With HSE06, we obtain for PbTiSiO5 (space group Fmmm, No. 69) a computed band gap of 3.9 eV.

With r2SCAN linear response, we obtain for MnO (space group Pm) (transition: Néel) a Curie-Weiss temperature by linear response of -1207 K. In experiments on MnO (fcc, Fm-3m), the Curie-Weiss temperature is -610 K.